Simulation summary

monoclinic HfO2 in P21/c, C on O's site next to a vacancy of O, charge -1, spin 1/2, on the O site with 4 Hf at a mean 2.20 Å and the O site with 3 Hf at a mean 2.08 Å, about C1 symmetry, nucleus: Hf with 6 O at 2.09 to 2.29 Å and 1 C at 2.17 Å, 6.12 Å from the atom with the most spin | DD-PBE0 on HSE06 geometries (remark: hardly checked against measurements for such a metal; the orbital term is left out, and may be large; the isotropic part lacks core polarization) | A$_{iso}$(¹⁷⁷Hf) 28.6 MHz | ¹⁷⁷Hf anisotropic hyperfine parameter b (A∥ = a + 2b) 1.37 MHz